DFT results

* Pt2CuAl (P4/mmm), +3% uniaxial strain along [110]: DFT-LDA mean transverse normal strain -0.998 %
* AgCuSn (#139), +1% uniaxial deformation along [110]: r2SCAN meta-GGA mean transverse normal strain -0.303 %
* MnPtTe2 (#164), +0.75% uniaxial deformation along [11-20]: DFT (PBE) mean transverse normal strain -0.315 %
* BaO2Zr (#160), -2% uniaxial deformation along [0001]: DFT (PBE) mean transverse normal strain 0.287 %
* NbO4Ti (#119), +1.6% uniaxial deformation along [110]: r2SCAN meta-GGA mean transverse normal strain -0.700 %
* Ba2ZrTiO6 (P4/mmm), -1% uniaxial strain along [001]: DFT (PBEsol) mean transverse normal strain 0.230 %
* CuPt-ordered Ga0.5Al0.5As, +3% uniaxial deformation along [1-100]: DFT (PBE) mean transverse normal strain -0.665 %
* PbSeSnTe (#123), -1% uniaxial deformation along [110]: DFT (PBEsol) mean transverse normal strain 0.041 %
* ordered Hf0.25Ti0.25Zr0.5O2 (#111), -2% uniaxial deformation along [001]: DFT (PBEsol) mean transverse normal strain 0.574 %
* Ge3N4 (#159), -1.5% uniaxial deformation along [1-100]: DFT (PBEsol) mean transverse normal strain 0.425 %
* Li2O6TiW (#146), +2.4% uniaxial deformation along [0001]: DFT (PBE) mean transverse normal strain -0.526 %
* ordered Ga0.5Al0.5N (#123), -2% uniaxial deformation along [001]: DFT (PBE) mean transverse normal strain 0.669 %